In1 Mg1 Pt2 (I4/mmm); HSE06 hybrid DFT; elastic Debye temperature: 289.1 K